DFT results

We ran PBE force theorem, Monte Carlo on Mn₂Co₁₃Be₃Si₂ (I4/mmm, no. 139) (transition: Curie) and found that its Curie temperature by the force theorem is 974 K.